VPt2S5Se (space group P3m1, No. 156) was studied in LAK, where its net moment equals 0.1 μB per atom.
Sr3NiO4 (space group R-3c, No. 167) was studied in DFT-PBEsol, where its net moment equals 0.2 μB per atom.